First-principles data

Experimentally, Zn4InGaO7 (amorphous) has an optical gap of 2.85 eV (298 K, nominal target composition, film Zn content differs, Tauc plot). Zn4InGaO7 (space group P6_3/mmc, #194) (+3% axial strain in the [1-100] direction) was studied in r²SCAN+D3(BJ)-ATM, where its calculated band-gap energy equals 1.48 eV.
Within HISS, CdHOBr (space group P63mc) (+3% biaxial strain in the (0001) plane) is found to have a calculated band-gap energy of 3.54 eV.
Experiment gives Cd0.75Hg0.25Te (alloy, F-43m) an optical gap of 1.15 eV (film, electrodeposited as x = 0.72, annealed at 300 C with Hg loss, optical absorption). Within HSE06, Cd3HgTe4 (space group R3m, #160) is found to have a calculated band-gap energy of 0.91 eV.
SrN6 (space group Fddd, #70) (pressurized to 5 GPa) was studied in MN12-SX, where its calculated band-gap energy equals 5.09 eV.
Within HISS, Sr5CaMg2Ag4 (space group I4/mmm, #139) is found to have a calculated band-gap energy of 0.00 eV.
Within LDA, Y6Ge3Se2S (space group C2/m, #12) is found to have a calculated band-gap energy of 0.00 eV.
InGa3N2As2 (space group R3m) was studied in HISS, where its calculated band-gap energy equals 0.00 eV.
In experiments on SnS (Pnma), the band gap is 1.08 eV (300 K, optical absorption). Within PBE0-1/3, alpha-SnS is found to have a calculated band-gap energy of 2.39 eV.
Within LAK, K2HfCl2I4 (space group C2/m, #12) (uniaxial strain ∥ [001]: +2.4%, transverse dimensions constant) is found to have a calculated band-gap energy of 2.62 eV.
Mg3ZnSeTe3 (space group Cm, #8) ((100) biaxial strain, ε = -0.75%) was studied in DSH, where its calculated band-gap energy equals 3.12 eV.
Within HSE06, Ba2CaSeO6 (space group Fm-3m, #225) (at the lattice parameters of Ba2SrSeO6) is found to have a calculated band-gap energy of 3.98 eV.
Within r²SCAN+SOC, ZrTiZn (space group I4mm, #107) (at the lattice parameters of ZrTiAg) is found to have a calculated band-gap energy of 0.00 eV.